a-InGaZnO4 (cooling rate 270 K/ps), Zn atom (bonded to 4 O at 1.92 to 2.02 Å) (the higher in coupling of 2 such), no defects, quench #1 by r2SCAN with semicore states (remark: such values missed their lab check; a learned potential made the glass) → ⁶⁷Zn quadrupolar coupling constant C_Q 22.3 MHz
amorphous InGaZnO_x (In/Ga/Zn molar ratio 5/1/6), Zn atom (bonded to 5 O; 3.82 Å from the defect) at an O vacancy holding two H (charge 0; as two H on metals; the missing O was bonded to 2 In and 1 Ga; nearest metals Ga at 1.8 Å, In at 2.1 Å, Zn at 3.0 Å, In at 3.2 Å and Zn at 3.4 Å) by HSE06 on r2SCAN geometries (remark: such values missed their lab check; a learned potential made the glass; includes a lasting rearrangement of the glass; the sign means little, as η is near 1) → ⁶⁷Zn quadrupolar coupling constant C_Q -11.4 MHz